compound; symmetry; case; theory; remark; result
hcp Ru; P63/mmc; -1.5% biaxial strain in the (10-10) plane; PET-OMAD-S (machine-learned potential); -; lowest optical phonon at the zone centre (negative if imaginary) 215.2 cm⁻¹
PtCu3; Pm-3m; -; SevenNet-0 (machine-learned potential); -; lowest optical phonon at the zone centre (negative if imaginary) 113.1 cm⁻¹
Ag9InSnSb; P4mm; -; SevenNet-l3i5 (machine-learned potential); -; lowest optical phonon at the zone centre (negative if imaginary) 27.63 cm⁻¹
In2S2Te; No. 139; -; PET-OMat-S (machine-learned potential); doubtful: it relaxed to a cell whose proportions differ from the given one's by over 8%; lowest optical phonon at the zone centre (negative if imaginary) 28.45 cm⁻¹
tin sulfide SnS2; -; two-dimensional (2D) nanosheet, strained +1.5% along both in-plane axes; PBEsol+D3(BJ); -; lowest optical phonon at the zone centre (negative if imaginary) 197.6 cm⁻¹
rhombohedral Sb; R-3m; -; GGA-PBEsol; -; lowest optical phonon at the zone centre (negative if imaginary) 90.44 cm⁻¹
Na5AlSe2S2; No. 4; -; PET-OMat-S (machine-learned potential); -; lowest optical phonon at the zone centre (negative if imaginary) 34.09 cm⁻¹
SbGaAl6N8; Pm; -; PET-OMAD-S (machine-learned potential); -; lowest optical phonon at the zone centre (negative if imaginary) 58.85 cm⁻¹
scandium gallium nitride Sc2GaN3; No. 139; lattice parameters set to Sc2InN3 values; PET-OMat-S (machine-learned potential); -; lowest optical phonon at the zone centre (negative if imaginary) -124.9 cm⁻¹
scandium tantalum oxide ScTaO4; No. 36; -; MACE-MPA-0+D3(BJ) (machine-learned potential); -; lowest optical phonon at the zone centre (negative if imaginary) 56.75 cm⁻¹
ordered W0.5Mo0.5O3; No. 38; -; GGA-PBE; -; "lowest optical phonon at the zone centre (negative if imaginary) 81.56 cm⁻¹; mean electronic relative permittivity 5.683; long-wavelength refractive index (mean over directions) 2.384"
magnesium cadmium zinc sulfide Mg3CdZn2S6; No. 156; lattice parameters set to Mg3CdZn2Se6 values; GGA-PBE; -; "lowest optical phonon at the zone centre (negative if imaginary) 36.77 cm⁻¹; mean electronic relative permittivity 5.105; long-wavelength refractive index (mean over directions) 2.260"
SbB3N4; No. 44; -; GFN1-xTB (tight binding); -; lowest optical phonon at the zone centre (negative if imaginary) -131.7 cm⁻¹
NbMoN2; P-3m1; -; GGA-PBE; -; lowest optical phonon at the zone centre (negative if imaginary) 188.1 cm⁻¹
rubidium silver fluoride RbAgF3; No. 221; +0.5% uniaxial strain parallel to [111]; LDA; -; lowest optical phonon at the zone centre (negative if imaginary) 73.11 cm⁻¹
lead selenide PbSe; -; two-dimensional (2D) nanosheet; GGA-PBE; -; lowest optical phonon at the zone centre (negative if imaginary) 133.3 cm⁻¹